compound	system	functional	remark	charge state stable throughout the band gap of In0.5Ga0.5As [e]
single O vacancy near where Al2O3 meets the As-terminated (001) face of In0.5Ga0.5As	a-Al2O3, 2.8 Å from interface 1 = upper As-terminated In0.5Ga0.5As(001) surface in contact with Al2O3	TASK	one site in one model; shallow levels aren't counted	0.00